Simulation summary

Task: estimate the GGA-PBEsol result for BaCaGe2Zn2 (P-3m1) (remark: without LO-TO splitting).
Answer: highest zone-center phonon 217 cm⁻¹

Q: What does PET-OMAD-S (machine-learned potential) give for CuGePS (R3m) (shear strain of +2.25% between the [1-100] and [11-20] directions) (remark: without LO-TO splitting)?
A: The highest zone-center phonon is 398 cm⁻¹.

Q: What does BEEF-vdW give for BaMg3O4 (Cmmm) (remark: without LO-TO splitting)?
A: The highest zone-center phonon is 560 cm⁻¹.

Q: What does r²SCAN give for AlBGa4N6 (R3) (at a pressure of 4 GPa) (remark: without LO-TO splitting)?
A: The highest zone-center phonon is 818 cm⁻¹.

Task: estimate the PET-OMat-S (machine-learned potential) result for HfS (I41md) (remark: without LO-TO splitting).
Answer: highest zone-center phonon 346 cm⁻¹

Task: estimate the GGA-PBEsol result for Ga2Mn (P4/mmm) (remark: without LO-TO splitting).
Answer: highest zone-center phonon 315 cm⁻¹

Q: What does GFN1-xTB (tight binding) give for AsB3N2 (P3m1) (remark: without LO-TO splitting)?
A: The highest zone-center phonon is 1020 cm⁻¹.

Task: estimate the SevenNet-0 (machine-learned potential) result for B4Ca2Cu2Rh3 (Fmmm) (remark: without LO-TO splitting).
Answer: highest zone-center phonon 582 cm⁻¹